{"compound": "SnGe3O8", "space_group": "P2", "method": "rev-vdW-DF2", "enthalpy of mixing ΔH_mix from the Pbcn end members SnO2 and GeO2 [meV atom⁻¹]": 24.27}